rev-vdW-DF2 gives the reaction chain-C6* → CCCCC* + C* on Al/Sc-terminated Al3Sc(111) (chain-C6: a chain of bare carbon atoms) (remark: this method missed its lab check; the surface itself rearranges) an E_TS − E_IS, with the adsorbed reactant as initial state of 1.41 eV.
PBEsol on HSE06 geometries gives an O vacancy (charge +2; 3.1 Å into the amorphous ZrO2 from the interface; nearest its centre are Zr at 2.3 Å, O at 2.4 Å and Zr at 2.5 Å) in a stack of all-amorphous ZrO2-on-Al2O3 stack (remark: atoms' shifts narrowly missed their lab check; one small model of the interface; includes a wider rearrangement of the stack) an initial-state Zr 3d BE with the defect minus that without it, for one atom 2.3 Å from the defect center of 0.70 eV, an initial-state O 1s BE with the defect minus that without it, for one atom 2.4 Å from the defect center of 0.37 eV, an initial-state Zr 3d BE with the defect minus that without it, for one atom 2.5 Å from the defect center of 0.30 eV, an initial-state O 1s BE with the defect minus that without it, for one atom 2.5 Å from the defect center of 0.18 eV, an initial-state O 1s BE with the defect minus that without it, for one atom 2.6 Å from the defect center of 0.39 eV and an initial-state O 1s BE with the defect minus that without it, for one atom 2.8 Å from the defect center of 0.73 eV.
r2SCAN+rVV10 gives polar orthorhombic (Pca21) Hf0.5Zr0.5O2 with Ce on 25% of the cation sites (stress-free, one quasi-random Hf12Zr12Ce8O64 cell, single domain, axis 1 the long one and 3 along the polarization as counted from fluorite) (remark: not checked against measurements) an elastic constant C11 of 334 GPa, an elastic constant C22 of 387 GPa, an elastic constant C33 of 382 GPa, an elastic constant C23 of 147 GPa, an elastic constant C13 of 125 GPa and an elastic constant C12 of 146 GPa.
harmonic transition-state theory on RPBE//rev-vdW-DF2 gives C2H4* → 2 CH2* on Ir(211) a 200 °C forward rate constant, log10(k/s⁻¹) of 2.5, a 300 °C forward rate constant, log10(k/s⁻¹) of 4.4, a 400 °C forward rate constant, log10(k/s⁻¹) of 5.7, a log10 of the site-normalized backward rate constant in s⁻¹ at unit coverages, 300 °C of 1.4 and a log10 of the reactive sticking probability at 300 °C of -1.0.
ωB97X-D3(BJ) predicts that gaseous MoMe⁻ (quintet, anion of: methylmolybdenum) has a Hirshfeld partial charge on molybdenum of -0.59 e, a Hirshfeld charge of the methyl ligand of -0.41 e, a Hirshfeld ρ_s(Mo) of 3.92 and a methyl Hirshfeld spin population of 0.08.
dielectric-dependent range-separated hybrid r2SCAN gives Sn on B's site beside Cl on N's site in free-standing monolayer h-BN (remark: the conduction band edge is a weakly bound state; such values missed their lab check) a (1+/0) thermodynamic transition level below the conduction band edge of 5.29 eV and a (0/1−) thermodynamic transition level below the conduction band edge of 2.84 eV.
PBE0-D3(BJ)//ωB97X-D3(BJ) predicts that electron-impact dissociative attachment of AsOF3 gas forming AsF3 and O⁻ (remark: not checked against measurements) has a reaction threshold energy from thermochemistry at 0 K of 1.30 eV.
harmonic transition-state theory on r2SCAN+rVV10//rev-vdW-DF2 gives Al(N(CH3)2)F2* → AlF2* + N(CH3)2* over the Al/Ir-terminated IrAl (110) surface (remark: the same calculation in rev-vdW-DF2 missed its lab check on barriers) a 200 °C forward rate constant, log10(k/s⁻¹) of 3.7, a 300 °C forward rate constant, log10(k/s⁻¹) of 5.3, a 400 °C forward rate constant, log10(k/s⁻¹) of 6.5, a log10 of the site-normalized backward rate constant in s⁻¹ at unit coverages, 300 °C of 7.8 and a log10 of the reactive sticking probability at 300 °C of 0.0.
ωB97M-V//ωB97X-D3(BJ) predicts that gas-phase elimination of atomic hydrogen from HNiPr2⁺ yielding (CH3)2CHNHC(CH3)2⁺ (parent molecule: diisopropylamine) (remark: not checked against measurements) has an energy of dissociation at 0 K of 0.82 eV.
r2SCAN+rVV10 gives a surface Ga atom (bonded to 4 O; 1.6 Å below the surface's top heavy atom; one of 4 alike) of (010) β-Ga2O3 hydroxylated to 5.8 bridging and 5.8 terminal OH/nm² a Ga-O bond length (min) of 1.80 Å and a largest bonded Ga–O distance of 1.89 Å.
r²SCAN predicts that an In atom (bonded to 5 O and 1 H; to 5 O without the defect; 2.04 Å from the defect) at interstitial H (charge -1; as H on metal; nearest metals Zn at 1.7 Å, In at 2.0 Å, Zn at 2.4 Å, Zn at 3.1 Å and Ga at 3.3 Å) in amorphous InGaZnO_x (In/Ga/Zn molar ratio 1/1/4) (remark: not checked against measurements; a learned potential made the glass; usually not the lowest form at this charge; without the cell's charged background, about 0.2 eV higher per unit of positive charge; with the core hole its sign may differ) has an In 1s binding energy shift in the initial-state approximation, relative to the In mean in the pristine film of 0.17 eV and a defect-induced initial-state shift in the In 1s binding energy of the same atom of -0.03 eV.
r2SCAN+rVV10 gives benzotriazole adsorbed on bare Ge(100), with buckled dimers (p(2×2)) (coverage 0.78 per nm², intact) a length of the shortest adsorbate-to-surface N-Ge bond of 2.04 Å, a largest Δr(N–N) upon adsorption of -0.036 Å and a largest change in N–H bond distance upon adsorption of 0.023 Å.
ωB97X-D3(BJ) gives the product complex of the gas-phase ligand exchange SiCl4 + AlI3 → SiCl3I + AlClI2 (singlet) a r(Al–Cl) for the bond made in the reaction of 2.10 Å and an Al-Cl Mayer bond order (bond formed by the reaction) of 1.18.
r²SCAN gives an O atom (bonded to 2 Ga and 1 Zn; 3.23 Å from the defect) at an O vacancy (charge 0; the missing O was bonded to 1 Ga and 2 Zn; nearest metals Zn at 1.8 Å, Zn at 2.4 Å, Ga at 3.5 Å, Zn at 3.6 Å and Zn at 3.6 Å) in amorphous InGaZnO4 (remark: such values missed their lab check; a learned potential made the glass; it may ionize in a larger cell; includes a lasting rearrangement of the glass) a ¹⁷O quadrupole coupling C_Q (eQV_zz/h) of 4.87 MHz and an EFG tensor asymmetry of 0.74.
rev-vdW-DF2 predicts that the Ti(NH2)F2* fragmentation step giving TiF2* + NH2* on a TiN(100) slab with an N/Ti mixed termination (remark: this method puts whole depositions too far uphill) has an energy change of the surface reaction, each species adsorbed on its own of 1.03 eV.
B3LYP-D4/C-PCM predicts that the third intermediate in the aqueous oxidation of the Ge-Ge bond of GeF3-GeH3 (a cluster model of germanium) by H2O2 (3 further explicit waters, etchant at 1 mol/L, multistep oxidation; at this point: with the bond broken and nothing in its place) has a distance between the central Ge and the leaving Ge of 6.308 Å.
ωB97M-V//ωB97X-D3(BJ) predicts that the gas-phase dissociative electron attachment e⁻ + (CH2SiCl2)2 → C2H3Cl4Si2⁻ (SMILES Cl[Si]1(Cl)[CH][Si](Cl)(Cl)C1) + H (parent molecule: 1,1,3,3-tetrachloro-1,3-disilacyclobutane) (remark: not checked against measurements) has a reaction threshold energy from thermochemistry at 0 K of 0.97 eV.
r2SCAN+rVV10 gives a single Ag adatom on bare wurtzite ZnO(10-10) (unreacted with the surface) (remark: this method missed its lab check) an adatom binding energy E_b, free-atom reference (positive = bound) of 1.36 eV.
RPBE//rev-vdW-DF2 gives the reaction Rh(acac)3* → Rh(CH3C(O)CHC(CH2)O)(acac)2* + H* on Rh(111) precovered with 3.8 CO per nm² (1.57 nm² cell, acac: acetylacetonate) (remark: the barrier may be too high, as the path starts above the reactants' lowest state; any barrier to entering the layer is left out) an apparent activation energy relative to the gas-phase reactant of 1.80 eV.
r²SCAN gives an O atom (bonded to 4 In; 3.71 Å from the defect) at an O vacancy holding one H (charge -1; as H on metal; the missing O was bonded to 2 In and 2 Ga; nearest metals Ga at 2.0 Å, In at 2.1 Å, In at 2.2 Å, Ga at 2.2 Å and In at 3.5 Å) in amorphous InGaZnO_x (In/Ga/Zn molar ratio 3/2/1) (remark: such values missed their lab check; a learned potential made the glass; metals trap two of the electrons, and in HSE06 such forms are almost never as stable as charge +1) a ¹⁷O quadrupole coupling C_Q (eQV_zz/h) of 3.41 MHz and an EFG tensor asymmetry of 0.36.
ωB97M-V//PBE0-D3(BJ) predicts that the gas-phase reaction RhH(PF3)4 → RhH(PF3)3 + PF3 (remark: not checked against measurements) has an enthalpy change for the reaction at 298 K of 123.5 kJ mol⁻¹.
r2SCAN+rVV10 gives B1-phase Al0.83Sc0.17N with Ga occupying 16.7% of cation sites (fully relaxed, single Al32Sc8Ga8N48 SQS) a crystal volume per cation-sublattice site of 17.94 Å^3.
RPBE on rescaled r2SCAN geometries predicts that the V_Ni⁰ defect in orthorhombic dinickel silicide (Pnma) (lowest-energy Ni site, referenced to elemental Ni) (remark: not checked against measurements) has a formation enthalpy of 1.16 eV.
LAK + Landauer transport predicts that interstitial C at the asymmetric 22° grain boundary (10 -9 -1 7)/(5 -11 6 7) in hcp Ru (site ranked 3 of 101 from the most stable by a learned potential, 0.84 solute atoms per nm²) (remark: the same calculation in r2SCAN missed its lab check on pure metals' clean boundaries) has a solute-induced increase in specific grain boundary resistance of -0.015 fΩ m², a RA product of 0.649 fΩ m², a mean electron reflection probability for incidence from the (10 -9 -1 7) grain of 50.2 %, a mean electron reflection probability for incidence from the (5 -11 6 7) grain of 51.4 % and an areal Landauer conductance of 0.7831 ×10¹⁵ S/m².
PBE0-D3(BJ)//ωB97X-D3(BJ) gives the electron-induced heterolytic cleavage TeH(CF3) → Te(CF3)⁺ + H⁻ in the gas phase (remark: not checked against measurements) a reaction threshold energy from thermochemistry at 0 K of 11.28 eV.
HSE06 ΔSCF on r2SCAN+rVV10 geometries predicts that a Si atom (bonded to 3 C and Cl) of intact adsorbed SiMe3Cl on bare m-HfO2(-111) surface (areal coverage of 0.76 per square nanometer) (remark: not checked against measurements; at best metastable, as a reacted form is lower) has a ΔE_B(Si 2p3/2) relative to Si bound to one Cl and 3 C in gaseous (CH3)3SiCl of -0.04 eV.
LAK + Landauer transport gives the Ti-terminated C49 TiSi2(010) / 7 atomic planes of N-terminated rock-salt TiN(111) / Ti-terminated C49 TiSi2(010) junction (from bottom to top, 3:5:3 cell coincidence, strain no more than 2.2%, close-packed rows aligned) (remark: the same calculation in r2SCAN missed its lab check on sharp joins of pure metals; an idealized interface; may not be converged; a lower structure may exist) a RA product of 12.2 fΩ m², a ⟨R⟩, average electron reflection probability of 72.6 % and an areal Landauer conductance of 0.05945 ×10¹⁵ S/m².
HSE gives the H_i–V_O center in alpha-alumina (charge 0, spin 1/2, about C1 symmetry, nucleus: Al with 5 O at 1.85 to 2.07 Å, 2.72 Å from the atom with the most spin) (remark: this charge is never the stable one; the isotropic part lacks core polarization) an a_iso(²⁷Al) of 323 MHz and a ²⁷Al anisotropic hyperfine constant b (A∥ = a + 2b) of 17.1 MHz.
r2SCAN-D4//ωB97X-D3(BJ) gives gaseous SiCl2(OMe2) (name: dichloro(dimethyl ether)silicon) (remark: not checked against measurements) a VIE of 8.33 eV, an IP_ad of 7.41 eV, an adiabatic EA (anion relaxes to weakly associated fragments) of 0.93 eV and an E(neutral) − E(anion) at the optimised anion geometry (weakly bound fragments) of 1.74 eV.
r2SCAN+rVV10 predicts that the Cl_S defect in rhombohedral molybdenum disulfide (substitutional site 3a, coordination number 3 with Mo ligands, mean bond length at the site 2.40 Å) (remark: this charge state isn't settled) has a closest chlorine–molybdenum distance, charge state -1 of 2.57 Å and an off-center distance of the Cl dopant, charge state -1 of 0.17 Å.
r2SCAN (VASP) predicts that Sb on In's site at the intrinsic stacking fault on (111) in cubic indium phosphide (F-43m) (charge state 0) has a Bader charge of Sb at the site nearest the fault plane of 0.8 e, a distance from Sb on the site closest to the fault plane to its nearest P neighbor of 2.700 Å, a Sb off-site displacement (site nearest the fault plane) of 0.03 Å, a QTAIM charge of Sb at a site remote from the fault of 0.8 e, a smallest antimony–phosphorus separation well away from the fault of 2.696 Å and an off-site shift Δr(Sb) at a site remote from the fault of 0.01 Å.
r²SCAN predicts that an O atom (bonded to 1 In and 2 Ga; 3.40 Å from the defect) at an O vacancy (charge +2; the missing O was bonded to 3 Ga; nearest metals Ga at 2.1 Å, Ga at 2.6 Å, Ga at 2.7 Å, Ga at 3.1 Å and Ga at 3.4 Å) in amorphous In-Ga mixed oxide with a molar In-to-Ga ratio of 1:5 (remark: such values missed their lab check; a learned potential made the glass; includes a lasting rearrangement of the glass) has a ¹⁷O quadrupole coupling C_Q (eQV_zz/h) of 6.02 MHz and an EFG tensor asymmetry of 0.59.